Formula	Space group	System	Functional	Remark	Result
a-InGaZnO (In:Ga:Zn = 3:1:1)	-	O atom (neighbours Zn at 1.98 Å (which has 4 O), In at 2.11 Å (5 O), In at 2.18 Å (6 O), Zn at 2.29 Å (5 O); 2.94 Å from the defect) at an O vacancy (charge +1; the missing O was bonded to 3 In; nearest metals In at 2.0 Å, In at 2.1 Å, In at 2.3 Å, In at 3.3 Å and Ga at 3.6 Å)	HSE06 on r²SCAN geometries	not checked against measurements; a learned potential made the glass; it may ionize in a larger cell; this form is never the stable one in HSE06	contact hyperfine parameter for O-17 -72.1 MHz; smallest-magnitude principal value of the ¹⁷O hyperfine tensor -63.9 MHz; intermediate-magnitude principal value of the ¹⁷O hyperfine tensor -64.1 MHz; oxygen-17 principal hyperfine parameter A of largest magnitude -88.3 MHz
amorphous In-Zn oxide (In:Zn = 1:3)	-	In atom (with a share of the trapped electrons; neighbours O at 2.16, 2.20, 2.27, 2.36 and 2.44 Å; nearest metal Zn at 3.07 Å; 1.9 Å from the defect) at an O vacancy (charge 0; the missing O was bonded to 2 In and 1 Zn; nearest metals Zn at 1.6 Å, In at 1.9 Å, In at 2.3 Å, Zn at 2.7 Å and Zn at 3.1 Å)	r²SCAN	a learned potential made the glass; it may ionize in a larger cell	n_s(defect) − n_s(no defect) within the same atom's sphere 0.10
gas-phase reaction RuO4 + SiCl(OSiH3)3 → RuO3(OSi(OSiH3)3)Cl	-	second reactant: a molecular model of a chloride; surface modeled: silica	PBE0-D3(BJ)//ωB97X-D3(BJ)	not checked against measurements	activation enthalpy ΔH‡ at 298 K for the singlet pathway from isolated reactants 124.0 kJ mol⁻¹
Pt at the Σ9 symmetric tilt boundary with GB plane (114) and tilt axis [1-10] in bcc Mo	-	solute coverage of one atom per 0.84 nm²	r²SCAN	not checked against measurements	E_seg^FS (substitutional site in bulk Mo → as-cleaved surface site, negative = bound) -1.73 eV
amorphous HfO2 with 6.7 OH/nm²	-	reaction OH* + BuCCH → C6H9* + H2O (BuCCH = 1-hexyne), surface cell area 1.19 nm², p = 10 Pa	transition-state theory on ωB97M-V//r²SCAN+rVV10	r2SCAN+rVV10 missed its lab check on sticking probabilities; one patch of a glass that a learned potential made	Arrhenius activation energy for reaction from the adsorbed state (250 °C) 1.05 eV; log10[k(250 °C)/s⁻¹] for the adsorbed precursor state reacting 2.2; log10 of the rate constant of the reverse reaction in s⁻¹ at 250 °C 9.1; log10 of the probability of reaction per gas-surface collision at 250 °C -6.4
atomic F adsorbed on Ge(111), with one Cl on each top Ge atom	-	coverage 0.80 per nm²	r²SCAN+rVV10	the gap nearly closes, so it's sensitive to the cell and method	shortest F(adsorbate)-Ge(surface) bond length 1.80 Å
atomic O adsorbed on α-cristobalite SiO2(101) with 4.9 single silanols per nm²	-	coverage 0.61 per nm², reacted: O2H (with OH from the surface, on Si)	RPBE-D3//r²SCAN+rVV10	the same calculation in r2SCAN+rVV10 missed its lab check; other products may be lower	reactive chemisorption energy, gas-phase reference (negative = exothermic) -1.83 eV
bare (0001) face of ruthenium	-	reaction [C2H3O2]* + Ru(dmbd)(CO)3 → [C2H3O2]Ru(dmbd)(CO)2* + CO (Ru(dmbd)(CO)3 = tricarbonyl(2,3-dimethylbutadiene)ruthenium) at a full inhibitor layer of acetic acid (bound by AcOH → C2H3O2* + ½ H2; 7.6 per nm²), less one molecule per cell,, surface cell area 1.57 nm², p = 10 Pa	transition-state theory on r²SCAN+rVV10	not checked against measurements; from a constrained structure, not a true saddle; the true top may be higher; with estimated vibrations	log10 of the attempt frequency for reaction from the adsorbed state in s⁻¹ at 250 °C 11.7; log10[k(250 °C)/s⁻¹] for the adsorbed precursor state reacting -13.2
a free-standing (100) film of 5 cation layers cut from non-polar orthorhombic (Pbcn) ZrO2	-	indexed on a 5.0 × 5.6 × 5.2 Å cell, bare	r²SCAN+rVV10	not checked against measurements; the Pbcn crystal isn't quite a minimum; it may have no barrier to the lower form; only metastable	surface energy σ (mean of both faces) 2.18 J/m²; relative energy with the bulk monoclinic (P21/c) phase set to zero 933.7 meV per cation; excess energy over the most stable geometry identified for the same slab 102 meV per cation; magnitude of the vacuum-level step across the film 0.00 eV
In-Zn-O in the amorphous phase (In:Zn at. ratio 2:1)	-	O atom (bonded to 2 In and 2 Zn; 3.82 Å from the defect) at interstitial H (charge -1; as a hydroxyl; nearest metals In at 2.3 Å, Zn at 2.3 Å, In at 2.4 Å, In at 2.5 Å and In at 2.9 Å)	r²SCAN	not checked against measurements; a learned potential made the glass; it may ionize in a larger cell; metals trap two of the electrons, and in HSE06 such forms are almost never as stable as charge +1; includes a lasting rearrangement of the glass; without the cell's charged background, about 0.2 eV higher per unit of positive charge; with the core hole its sign may differ	O 1s XPS binding energy shift (initial-state approximation) referenced to the mean of all O sites in the defect-free film -0.41 eV; O 1s binding energy shift in the initial-state approximation, relative to the same atom without the defect -0.13 eV
diffusion of Al through the fcc Cu lattice	-	-	GGA-PBEsol	the same calculation in r2SCAN missed its lab check	ΔE_sub of Al relative to the most stable Al state there 0.00 eV; energy of the Al–vacancy complex on Cu sites above the most stable Al configuration there 1.20 eV
Al2Au	Fm-3m, no. 225	V_AuV_Al	GGA-PBEsol	not checked against measurements	pair binding energy (Al vacancy and Au vacancy, isolated defects minus complex) 0.20 eV
cyclo[C(CH2)CHCHCHCH] adsorbed on Rh(111)	-	-	r²SCAN+rVV10//rev-vdW-DF2	the same calculation in rev-vdW-DF2 missed its lab check; the slab's lower magnetic state isn't used	binding energy to the surface (negative if bound) -4.20 eV; energy of formation from CH4(g) and H2(g) 4.64 eV
MoO2F2 + CH3OH → Mo(OHCH2O)(OH)F2 (addition, gas phase)	-	-	r²SCAN-D4//ωB97X-D3(BJ)	not checked against measurements	H(products) − H(reactants) at 298 K 90.9 kJ mol⁻¹
wurtzite AlN with 4.17% Sr and 4.17% Zr on the cation sublattice	-	unstressed, disorder represented by a single Al44Sr2Zr2N48 quasirandom cell	r²SCAN+rVV10	the same calculation in HSE06 missed its lab check	calculated E_g (counting any defect levels) 3.64 eV
a-InGaZnO (In:Ga:Zn = 4:2:3)	-	In atom (bonded to 6 O; 2.90 Å from the defect) at interstitial H (charge -1; as a hydroxyl; nearest metals Ga at 2.4 Å, Zn at 2.6 Å, Zn at 2.8 Å, In at 2.9 Å and Ga at 3.0 Å)	LAK on r²SCAN geometries	such values missed their lab check, which had only other elements; a learned potential made the glass; metals trap two of the electrons, and in HSE06 such forms are almost never as stable as charge +1	indium-115 quadrupolar coupling C_Q -159 MHz